[DFT-PBEsol] TmRbS2 (space group R-3m) (remark: doubtful): largest local magnetic moment (spin contribution) = 1.646 μ_B
[DFT-PBE] GeCr2SiSe6, sheet: largest local magnetic moment (spin contribution) = 2.862 μ_B
[DFT-PBEsol] Co2NiAg (space group P3m1), Cu substituting for Ni (site 2 of 2), 25% Cu: largest local magnetic moment (spin contribution) = 1.748 μ_B
[DFT (r2SCAN)] Al2PAs (space group R3m), neutral V_As, 28 atoms per supercell: largest local magnetic moment (spin contribution) = 0.149 μ_B
[DFT (r2SCAN)] FeAgRb4F8 (space group C2/m) (remark: not the ground state; doubtful: the moment doesn't fit the electron count, so bands are partly filled on this k-mesh): largest local magnetic moment (spin contribution) = 3.860 μ_B
[PBE+D3(BJ)] Zn2Mg3O5 (space group R-3m), neutral V_Mg (site 1 of 2), 40 atoms per supercell: largest local magnetic moment (spin contribution) = 0.001 μ_B
[DFT (r2SCAN)] GaAl5P3As3 (space group P3m1), neutral P interstitial, 48-atom cell (remark: doubtful): largest local magnetic moment (spin contribution) = 0.173 μ_B
[DFT-PBE] vacancy-ordered double perovskite PdCs2I6, neutral V_Cs, 36 atoms per supercell: largest local magnetic moment (spin contribution) = 0.045 μ_B
[HSEsol] Cr2LiNaF8 (space group Immm): largest local magnetic moment (spin contribution) = 2.387 μ_B
[DFT-PBE] FeInLi2O4 (space group F222): largest local magnetic moment (spin contribution) = 3.847 μ_B
[DFT (r2SCAN)] Ge2Sb2Te5 (space group Cm), neutral Sb_Te (site 2 of 5), 36 atoms per supercell: largest local magnetic moment (spin contribution) = 0.308 μ_B
[hybrid DFT (HSE06)] VTiO4 (space group Pc): largest local magnetic moment (spin contribution) = 0.786 μ_B
[DFT-PBE] AuBe5-type ZrNi5 (space group F-43m), Nb substituting for Zr, 1 in 4: largest local magnetic moment (spin contribution) = 0.029 μ_B
[DFT (r2SCAN)] CrNaSe2 (space group R-3m), (11-20) slab, 7.6-Å-thick slab: largest local magnetic moment (spin contribution) = 3.247 μ_B
[DFT-PBE] AlScN2 (space group P3m1), C_N (next to 3 Al and 1 Sc), sublattice concentration 1/18: largest local magnetic moment (spin contribution) = 0.323 μ_B
[DFT-PBEsol] TiInF4 (space group P-43m): largest local magnetic moment (spin contribution) = 0.863 μ_B